Simulation summary

Compound  Symmetry  System  Functional  Remark  Result
Cu3SbS4  Pmn21  Cu antisite on the Sb site (Cu_Sb), at the allowed chemical potentials that minimize its formation energy  r2SCAN with HSE06 band edges  Its formation energy is below zero at every Fermi level, so either the crystal takes up this defect in bulk, or a competing phase that would limit it isn't listed  charge-state +1 formation energy (EF at the VB maximum) 0.12 eV; charge-state 0 formation energy (EF at the VB maximum) -0.11 eV; charge-state -2 formation energy (EF at the VB maximum) 1.41 eV
CaZr(SO4)3  R3c  interstitial H, in the growth that favours it most  r2SCAN with HSE06 band edges  -  charge-state +1 formation energy (EF at the VB maximum) -2.19 eV; charge-state -1 formation energy (EF at the VB maximum) 5.98 eV
Ba2Bi2O5  P21/c  Sn incorporated on the Bi sublattice (Sn_Bi), at the allowed chemical potentials that minimize its formation energy  r2SCAN with HSE06 band edges  -  charge-state +1 formation energy (EF at the VB maximum) -0.39 eV; charge-state 0 formation energy (EF at the VB maximum) 1.83 eV; charge-state -1 formation energy (EF at the VB maximum) 3.30 eV
clinobarylite (BaBe2Si2O7)  -  native O interstitial (O_i), at the allowed chemical potentials that minimize its formation energy  r2SCAN with HSE06 band edges  -  charge-state +2 formation energy (EF at the VB maximum) 1.65 eV; charge-state +1 formation energy (EF at the VB maximum) 2.05 eV; charge-state 0 formation energy (EF at the VB maximum) 3.27 eV; charge-state -1 formation energy (EF at the VB maximum) 6.75 eV; charge-state -2 formation energy (EF at the VB maximum) 10.26 eV
MgSnAsP  I212121  Li on Mg's site, in the growth that favours it most  r2SCAN+rVV10 with HSE06 band edges  -  charge-state 0 formation energy (EF at the VB maximum) 1.63 eV; charge-state -1 formation energy (EF at the VB maximum) 1.68 eV
Zn5Te4S  Imm2  Al incorporated on the Zn sublattice (Al_Zn), Wyckoff position 4d (0, 0.41, 0.05), growth conditions most favorable for the defect  r2SCAN+rVV10 with HSE06 band edges  -  charge-state +1 formation energy (EF at the VB maximum) -0.38 eV; charge-state -1 formation energy (EF at the VB maximum) 2.94 eV
Ag2Al2Te3S  C2  F incorporated on the Te sublattice (F_Te), Wyckoff 2a (0, 0.7, 0), at the chemical potential limit that most favors the defect  r2SCAN+rVV10 with HSE06 band edges  -  charge-state +1 formation energy (EF at the VB maximum) 1.09 eV; charge-state 0 formation energy (EF at the VB maximum) 2.66 eV; charge-state -1 formation energy (EF at the VB maximum) 3.44 eV
Al4SiC4  P63mc  B incorporated on the C sublattice (B_C), 2b site (1/3, 2/3, 0.21), under the growth conditions most favorable for the defect  r2SCAN with HSE06 band edges  further charges may be stable  charge-state 0 formation energy (EF at the VB maximum) 1.65 eV; charge-state -1 formation energy (EF at the VB maximum) 2.01 eV
CuPt-ordered InGaP2  R3m  In-site vacancy (V_In), at the allowed chemical potentials that minimize its formation energy  r2SCAN with HSE06 band edges  -  charge-state +1 formation energy (EF at the VB maximum) 1.43 eV; charge-state 0 formation energy (EF at the VB maximum) 2.57 eV; charge-state -2 formation energy (EF at the VB maximum) 4.55 eV; charge-state -3 formation energy (EF at the VB maximum) 5.69 eV
pyrophyllite dehydroxylate (Al2Si4O11)  -  Al antisite on the Si site (Al_Si), 2i site, fractional coordinates 0.41, 0.14, 0.3, growth regime where this defect forms most readily  r2SCAN+rVV10 with HSE06 band edges  further charges may be stable  charge-state 0 formation energy (EF at the VB maximum) 0.76 eV; charge-state -1 formation energy (EF at the VB maximum) 2.84 eV
Mg2TeSe  I-42d  Mg-site vacancy (V_Mg), at the allowed chemical potentials that minimize its formation energy  r2SCAN+rVV10 with HSE06 band edges  -  charge-state +3 formation energy (EF at the VB maximum) 1.52 eV; charge-state +2 formation energy (EF at the VB maximum) 1.23 eV; charge-state +1 formation energy (EF at the VB maximum) 2.08 eV; charge-state 0 formation energy (EF at the VB maximum) 2.67 eV; charge-state -1 formation energy (EF at the VB maximum) 3.44 eV; charge-state -2 formation energy (EF at the VB maximum) 5.38 eV
Sr4Cu2O7  P21/c  native Sr interstitial (Sr_i), in equilibrium with the host's decomposition products  r2SCAN with HSE06 band edges  further charges may be stable  charge-state +2 formation energy (EF at the VB maximum) 2.57 eV